* Si2Te3 (space group P-31m): r2SCAN+rVV10 average on-site IFC (Si) 135 N/m, average on-site IFC (Te) 93 N/m
* BaMn2(PO4)2 (space group R-3): r2SCAN+U average on-site IFC (Ba) 67 N/m, average on-site IFC (Mn) 144 N/m, average on-site IFC (P) 985 N/m, average on-site IFC (O) 315 N/m
* perovskite ScCrO3: r2SCAN+U average on-site IFC (Sc) 220 N/m, average on-site IFC (Cr) 395 N/m, average on-site IFC (O) 224 N/m
* BaZn(SeO3)2 (space group P21/c): r²SCAN average on-site IFC (Ba) 82 N/m, average on-site IFC (Zn) 172 N/m, average on-site IFC (Se) 566 N/m, average on-site IFC (O) 227 N/m
* Sr9Ni7O21 (space group R-3c): r2SCAN+U average on-site IFC (Sr) 118 N/m, average on-site IFC (Ni) 453 N/m, average on-site IFC (O) 187 N/m
* Zr3Pd4Bi2Sb2 (space group I-42m): r²SCAN average on-site IFC (Zr) 158 N/m, average on-site IFC (Pd) 137 N/m, average on-site IFC (Bi) 150 N/m, average on-site IFC (Sb) 131 N/m
* Ba2SrRhO6 (space group C2/m): r²SCAN average on-site IFC (Ba) 73 N/m, average on-site IFC (Sr) 167 N/m, average on-site IFC (Rh) 592 N/m, average on-site IFC (O) 152 N/m
* ordered YInSe0.5S1.5 (space group P3m1): r2SCAN+rVV10 average on-site IFC (Y) 134 N/m, average on-site IFC (In) 19 N/m, average on-site IFC (Se) 86 N/m, average on-site IFC (S) 85 N/m